compound; system; functional; H-N distance at the transition state (a bond that the reaction forms) [Å]; Si-N distance at the transition state (a bond that the reaction forms) [Å]; N-H distance at the transition state (a bond that the reaction breaks) [Å]; Si-N distance at the transition state (a bond that the reaction breaks) [Å]; lower bound on the transition state's imaginary frequency [cm-1]
(0001) face of β-Si3N4 bearing 6.0 NH2 and 6.0 NH per 100 Å²; reaction N-H* + SiH2(NMe2)2 → N-SiH2(NMe2)* + HNMe2 (first ligand exchange), slab area 1.50 nm² per cell; r2SCAN+rVV10; 1.37; 1.86; 1.27; 1.98; 1290